Computed values

crystal, system, functional, remark, result
α-cristobalite SiO₂(101) with a single-silanol density of 4.9 nm⁻², "band of the O-H stretch of weakly hydrogen-bonded OH bonded to Si (the higher in wavenumber of 2 such; 4 modes per cell) at the reacting site after the step O-H* + MoOCl4 → O-MoOCl3* + HCl, supercell cross-section 1.6 nm²", r2SCAN+rVV10, such values missed their lab check in r2SCAN+rVV10; the product may have lower forms, lowest harmonic frequency in the band 3728 cm^-1; maximum harmonic wavenumber among the band's modes 3792 cm^-1; harmonic wavenumber ν̃ probed by a surface-normal electric field 3777 cm^-1; harmonic wavenumber for an electric field parallel to the surface 3746 cm^-1
Ti(N(CH₃)₂)(NH₃) adsorbed on the N/Ti-terminated TiN(100) surface, -, optB88-vdW//rev-vdW-DF2, the same calculation in rev-vdW-DF2 missed its lab check, "formation energy taking Ti(s), CH₄(g), NH₃(g) and H₂(g) as the reference states 0.74 eV"